Computed values

We ran GGA-PBEsol on hexagonal delafossite CuScO2 and found that its calculated energy gap is 2.35 eV. As measured, CuScO2 (phase not stated) has an optical gap of 3.3 eV.

When an ultrathin sheet of WMoTe4 (biaxial strain ε_∥ = +2%) is calculated with RPBE, the calculated energy gap is 1.01 eV.

When Hf3SnS8 in I-42m, no. 121 is calculated with GLLB-SC, the calculated energy gap is 2.04 eV.

When MgCdSn2O6 in R3, no. 146 (biaxially strained by +3% in the (0001) plane) is calculated with HSE06@PBE, the calculated energy gap is 2.70 eV.

When Cs6CdZnBr10 in I-42m, no. 121 (biaxially strained by +2% in the (001) plane) is calculated with GGA-PBE, the calculated energy gap is 3.24 eV.

When Ca2HgB2O6 in R-3m, no. 166 is calculated with mBJ, the calculated energy gap is 3.20 eV.

We ran GGA-PBE on WMo2VS8 in P3m1, no. 156 (biaxially strained by +1.5% in the (0001) plane) and found that its calculated energy gap is 0.00 eV.

When Ti4CN3 in C2/m, no. 12 (+2.4% (001) biaxial strain, out-of-plane dimension fixed) is calculated with GGA-PBEsol, the calculated energy gap is 0.00 eV.

When WSTe in R3m, no. 160 is calculated with HSE06@PBE, the calculated energy gap is 1.05 eV.

We ran HSE on pyrochlore In2Mn2O7 (opposite spins on successive (001) layers) and found that its calculated energy gap is 2.65 eV.

We ran HSE on CaFe2O4-type CaCo2O4 (ε_[100] = +1%, uniaxial) and found that its calculated energy gap is 3.49 eV.

When LuYTa2O8 in C2, no. 5 is calculated with GGA-PBEsol, the calculated energy gap is 4.02 eV.